DFT results

Crystal; Case; Functional; Remark; Binding energy of the Co 2p3/2 photoemission line (zero at the Fermi level, calibrated using one measured line) [eV]
clean Co(0001); "surface Co atom (bonded to 9 Co, and to Cl of the adsorbate; 0.1 Å above the adsorbate-free surface's top heavy atom; one of 4 alike) beside intact adsorbed HfCl4, surface coverage 1.19 nm⁻²"; r²SCAN ΔSCF on r²SCAN+rVV10 geometries; "its lab check passed, but had no case like this; its calibration, in a metal, may not carry over; about the mean of a spin-split line"; 778.24
adsorbate-free (111) surface of CoSi2 with Si/Co/Si as its top three atomic layers; "surface Co atom (bonded to 7 Si, and to Cl of the adsorbate; 0.5 Å below the adsorbate-free surface's top heavy atom) beside reacted SiHCl3 (split into Cl2Si (on Co and Si), H (on Si) and Cl (on Co and Si)), surface coverage 0.91 nm⁻²"; RPBE ΔSCF on r²SCAN+rVV10 geometries; "its lab check passed, but had no case like this; its calibration, in a metal, may not carry over; other products may be lower"; 778.31